Computed values

Task: estimate the DFT-PBEsol result for In₃AsSb₂ (space group I4̄m2) ((001) biaxial strain, ε∥ = +2.25%, ε⊥ = 0) (remark: without LO-TO splitting).
Answer: top zone-centre optical mode 183 1/cm

Task: estimate the PET-OMat-S (machine-learned potential) result for SnGeSi₄ (space group Imm2) ((001)-plane biaxial strain: -0.75%) (remark: without LO-TO splitting).
Answer: top zone-centre optical mode 456 1/cm